Computed values

formula & system & theory & remark & ΔE$_{rxn}$ (species adsorbed separately) [eV] \\
\hline
decomposition of surface-bound RuH(PF$_3$)$_4$ to RuH(PF$_3$)$_3$* and PF$_3$* on Ru/Si-terminated CsCl-type RuSi (110) & - & rev-vdW-DF2 & this method puts whole depositions too far uphill & -2.30 \\
reaction Al(dmap)I2* → Al(dmap)I* + I* on Al-terminated θ-CuAl2(001) & dmap: 1-dimethylamino-2-propoxide & rev-vdW-DF2 & this method puts whole depositions too far uphill & 0.00 \\
the reaction CH2CH* → C2H2* + H* on Si-terminated hexagonal MoSi2(10-11) & - & optB88-vdW//rev-vdW-DF2 & not checked against measurements & -0.17 \\
reaction AlH(iPr-amd)* → AlH* + iPr-amd* on Al/Co-terminated CoAl(110) & iPr-amd: N,N'-diisopropylacetamidinate & RPBE//rev-vdW-DF2 & this method puts whole depositions too far uphill & 2.16 \\